Q: What does r2SCAN ΔSCF on r2SCAN+rVV10 geometries give for a C atom (in C4H8O; bonded to 2 H and 2 C; one of 2 alike) of reacted butanal (turned into C4H9O2 (with OH from the slab, on Si)) on OH-terminated α-cristobalite SiO2(101) bearing 4.9 single Si–OH groups per square nanometer (adsorbed at a surface density of 0.61 × 10¹⁴ per cm²) (remark: not checked against measurements; other products may be lower)?
A: The core-level C 1s binding-energy shift (relative to C bonded to 2 H and 2 C in gaseous butanal, 1.52 and 1.52 Å from its heavy neighbours) is -0.74 eV, the initial-state part of the C 1s shift (relative to C bonded to 2 H and 2 C in gaseous butanal, 1.52 and 1.52 Å from its heavy neighbours) is 0.04 eV and the final-state (screening) part of the C 1s shift (relative to C bonded to 2 H and 2 C in gaseous butanal, 1.52 and 1.52 Å from its heavy neighbours) is -0.78 eV.

Task: estimate the r2SCAN+rVV10 result for the reaction Si2Cl6(g) → Si2Cl5* + Cl* (dissociative adsorption) at two neighbouring rebonded atoms at a step's foot (bare Si and bare Si) on otherwise H-covered Si(001)-(2×1) with SB steps (rebonded) (surface cell area 4.73 nm²) (remark: this method missed its lab check on barriers; a higher saddle may lie on the way; the saddle covers only part of the step).
Answer: E_a from the adsorbed state 0.79 eV, energy of the transition state above the separated reactants -0.48 eV, backward reaction barrier 2.37 eV and maximum uphill energy along the reaction pathway, from any state to any later one 0.79 eV